First-principles data

Compound; Space group; Method; Result
Cu1 O4 Pb2 Zn1; P4/mmm, no. 123; r2SCAN; lowest optical phonon frequency at Γ (imaginary shown as negative) -91.17 cm-1
As2 Ta1; P6422, no. 181; r2SCAN; lowest optical phonon frequency at Γ (imaginary shown as negative) 47.08 cm-1
CsK2Na2H5; C2/m; SevenNet-l3i5 (machine-learned potential); lowest optical phonon frequency at Γ (imaginary shown as negative) 48.25 cm-1
Ga1 O6 Sc1 Zn3; R3m, no. 160; PBEsol; "lowest optical phonon frequency at Γ (imaginary shown as negative) 59.33 cm-1; orientationally averaged electronic relative permittivity ε_r,∞ 4.522; orientation-averaged phonon thermal conductivity at 300 K 17.04 W/(m K); κ_L perpendicular to c at 300 K 21.33 W/(m K); mean phonon thermal conductivity κ_ph at 300 K, excluding phonon-isotope scattering 17.75 W/(m K); static refractive index n(0) averaged over directions 2.127"